DFT results

At the r²SCAN level, MnFeAl(103) surface in I4mm, tetragonal shows an E_surf of 1.81 J m-2.

At the r²SCAN level, In5C3 in C2, monoclinic shows an atomic volume of 20.7 A^3/atom.

At the r²SCAN level, Ba4CuN3 in C2/m, monoclinic shows a ΔE_f of -0.51 eV/atom.

According to r2SCAN+rVV10, BaAgCuSiSe4 in I-4, tetragonal has a mass per unit volume of 5.52 g/cm3, a formation energy with respect to competing phases of 23 meV per atom and a crystal binding energy relative to isolated atoms of 4.04 eV/atom.

At the r²SCAN level, CaCu2Co2AuGe2O12 in Pnnn, orthorhombic shows an atomic volume of 9.5 A^3/atom.

At the HSE06 level, LuSAG (Lu3Sc2Al3O12) shows a computed direct gap E_g^dir of 6.37 eV.

At the PET-MAD, harmonic, on a structure that the potential relaxed and DFT didn't level, Cu4HfO4 in Pcca, orthorhombic shows a lowest zone-center optical phonon frequency (MLIP, imaginary shown as negative) of 36 cm⁻¹, a highest Γ-point phonon frequency without LO-TO splitting (machine-learning potential) of 748 cm⁻¹, a lowest phonon frequency at cell-doubling wavevectors from a machine-learning potential (negative if imaginary) of 22 cm⁻¹, a frequency of the most unstable phonon mode with a machine-learned interatomic potential (negative, or 0 if all modes are stable) of 0 cm⁻¹, an upper limit of the phonon spectrum predicted by an ML potential of 749 cm⁻¹ and a mean phonon frequency ⟨ω⟩ (MLIP) of 290 cm⁻¹.

At the r2SCAN+rVV10 level, ZnPtS2 in P2/m, monoclinic shows a ΔE_f of -0.70 eV/atom.